Calculated properties

r2SCAN molecular dynamics predicts that the recoil ejection of WF from the surface of surface obtained by adding 3.5 F atoms per nm² to bare W(110) (11.69 eV outward recoil normal to the surface applied to all of WF including shared ligands, one trajectory, 10 W-W and 1 F-W bonds to the surface, W 1.57 Å below the highest atom, A = 0.85 nm², T = 0 K) has a net rise of the WF over the first 177.03 fs of 3.51 Å and a net rise of the WF over the first 239.14 fs of 4.01 Å.